Computed values

1. luzonite Ga₃AlAs₄, magnesium substitutional on gallium, an ordered alloy, with the pure elements as reservoirs: rev-vdW-DF2 with HSE06 band edges (remark: not checked against measurements) formation energy with Fermi level in mid gap -0.05 eV, most stable charge with Fermi level in mid gap -1 e
2. Ni2Si (Pnma), dissolved Zn, rich limits set by the pure elements or spontaneous vacancies, ignoring other compounds: optB86b-vdW on r2SCAN geometries (remark: not checked against measurements) equilibrium activation energy of diffusion as an interstitial, from its most stable site (Ni-rich) 5.24 eV, equilibrium activation energy of diffusion as an interstitial, from its most stable site (Si-rich) 3.93 eV
3. Ru (P6₃/mmc, hexagonal), Cu on one Ru site paired with F displaced from the center of a second, vacant Ru site, 96-site cell, d_pair = 3.19 Å, site-to-site distance 2.65 Å, no host neighbors in common, CN(F–Ru) = 3: r2SCAN meta-GGA shortest F-Ru distance 2.18 Å, displacement of F off the lattice site 0.68 Å
4. low-density amorphous InGaZnO₄ (5.24 g/cm³), O atom (bonded to 2 Ga and 1 Zn; 2.87 Å from the defect) at an O vacancy with one H 2.5 Å away (charge -1; as H on metal; the missing O was bonded to 2 In and 2 Zn; the metals nearest to the vacant site are In at 1.7 Å, Zn at 1.8 Å, In at 2.1 Å, Zn at 2.3 Å and Ga at 3.4 Å): r2SCAN meta-GGA (remark: such values missed their lab check; a learned potential made the glass; it may ionize in a larger cell; metals trap two of the electrons, and in HSE06 such forms are almost never as stable as charge +1) quadrupole coupling C_Q of ¹⁷O 4.98 MHz, field-gradient asymmetry η 0.40